Calculated properties

Task: estimate the HSE06 result for CaY2O4 (space group Cmcm).
Answer: calculated band gap E_g 4.72 eV

Task: estimate the HSE06 result for K3InBr4 (space group I4/mmm) (+1.2% biaxial strain in the (001) plane).
Answer: calculated band gap E_g 3.18 eV

Q: What does HSE06 give for Sr2AuAs (space group R-3m, rhombohedral)?
A: The calculated band gap E_g is 0.85 eV.

Task: estimate the B1WC result for Sr2AuP (space group Fm-3m, cubic).
Answer: calculated band gap E_g 1.09 eV

Q: What does HSEsol give for Ca2NbN3 (space group C2/c, monoclinic)?
A: The calculated band gap E_g is 2.01 eV.

Task: estimate the HISS result for TaW3B4 (space group Pmm2, orthorhombic).
Answer: calculated band gap E_g 0.00 eV

Q: What does PBEsol give for Si2CSn (space group Fmm2) (+3.6% biaxial strain in the (001) plane)?
A: The calculated band gap E_g is 0.00 eV.

Q: What does HSE06 give for CaAl2GaSi (space group I4mm, tetragonal)?
A: The calculated band gap E_g is 0.00 eV.

Q: What does MS-B86bl give for CaLaAuCu (space group Amm2, orthorhombic)?
A: The calculated band gap E_g is 0.00 eV.

Q: What does r²SCAN+rVV10 give for 3R-MoTe2 (space group R3m)?
A: The calculated band gap E_g is 0.91 eV.
Experimentally, MoTe2 (2H, P63/mmc) has a band gap of 1.0 eV (bulk, indirect).

Q: What does AM05 give for Ag2InBSe4 (space group I-4, tetragonal)?
A: The calculated band gap E_g is 0.50 eV.

Q: What does N12-SX give for phosphorus(III) chloride (space group P63, hexagonal)?
A: The calculated band gap E_g is 5.37 eV.